First-principles data

alpha-aluminum(III) oxide [R-3c], Pt_Al center, charge +2, spin 1/2, about C1 symmetry, nucleus: Al with 6 O at 1.84 to 1.97 Å, 3.35 Å from the atom with the most spin by PBEsol on HSE06 geometries → ²⁷Al quadrupolar coupling constant -1.66 MHz, integrated spin magnetization in the atom's Voronoi volume -0.001 electrons
aqueous cleavage of the Ge-Ge bond of Ge(OGeH3)(GeH3)2-GeH3 (a cluster model of germanium under its native oxide) by water, associative route in pure H₂O, 3 explicit waters in addition to the reactants by PBE0-D3(BJ)/SMD//B3LYP-D4 (remark: this method missed its lab check) → G_rel of the reactant complex (RC) at 25 °C, with the infinitely separated reactants set to zero 7.0 kJ mol⁻¹, free energy of intermediate 1 (adduct) at 25 °C with respect to the separated reactants 127.1 kJ mol⁻¹, free energy of the Ge–Ge cleavage transition state TS2 at 25 °C relative to the reactants at infinite separation 139.0 kJ mol⁻¹, Gibbs free energy of the second intermediate (bond cleaved, new group on the central atom) relative to the separated reactants at 25 °C 130.6 kJ mol⁻¹, G_rel of the product complex (25 °C, reference: infinitely separated reactants) 26.0 kJ mol⁻¹